At the PBE+D3(BJ) level, a neutral Sn-on-Cu antisite in SnCuO2 in P4mm (32-site supercell) shows an electronic density of states near the Fermi level (within about 0.4 eV) of 0.343 states/eV per atom. At the LDA level, Cd on the Al site (4-fold site) in PtCuAl4 in R-3m (1 of 16 replaced) shows an electronic density of states near the Fermi level (within about 0.4 eV) of 0.345 states/eV per atom.